{"formula": "Li2AgSn2", "case": "(001) film, about 10 Å thick (on the ordered crystal's own axes), with Cd for the outermost Li", "xc": "GGA-PBEsol", "average nearest-neighbor distance ⟨dNN⟩ [Å]": 2.767}
{"formula": "(10-10)-oriented In6P3SbAs2 surface", "sg": "P31m", "case": "19.2-Å-thick slab", "xc": "r²SCAN+rVV10", "calculated minimum direct band gap [eV]": 0.872}